Co12CuPd2Rh [Imm2] | r2SCAN meta-GGA (remark: doubtful: it includes the strain energy of another functional's geometry) | energy of mixing from RhCo6Pd and CuCo6Pd in the P-6m2 structure: -1.595 meV/atom